First-principles data

1. InGaZnO4 (amorphous, bare surface), Zn atom (bonded to 2 Cl, and to 2 O of the surface) of intact adsorbed ZnCl2, adsorption density 0.86 nm⁻²: HSE06 ΔSCF on r2SCAN+rVV10 geometries (remark: its lab check passed, but had no case like this; one small patch, and a learned potential made the glass) Zn 2p3/2 core-level shift with respect to the substrate line 1.22 eV
2. bare wurtzite ZnO(10-10), surface Zn atom (bonded to 3 O; 1.0 Å below the adsorbate-free surface's top heavy atom) beside the adsorbed product of the step Hf(NEtMe)4 → Hf(NEtMe)3* + NEtMe*, coverage 0.75 per nm²: r2SCAN ΔSCF on r2SCAN+rVV10 geometries (remark: its lab check passed, but had no case like this; the product may have lower forms) Zn 2p3/2 core-level shift with respect to the substrate line 0.70 eV, initial-state part of BE(Zn 2p3/2) − BE(substrate Zn 2p3/2) 0.80 eV, Zn 2p3/2 final-state shift vs. the substrate line -0.10 eV